Formula & Functional & Remark & Result \\
\hline
tetragonal Zr$_{2}$Si (101) on a hexagonal BN (0001) substrate & r2SCAN+rVV10 with HSE06 band edges & this method failed a lab check: a barrier's change between two metals on one substrate & n-type Schottky barrier 1.32 eV; p-type Schottky barrier 4.20 eV \\
P63/mmc Sc2O2S(0001) on 4H SiC(10-10), fit 3 & r2SCAN+rVV10 & - & interfacial work of separation 1.94 J m⁻²; minimum atom–atom distance between film and substrate 1.65 Å; dipole potential step across the interface -1.11 eV \\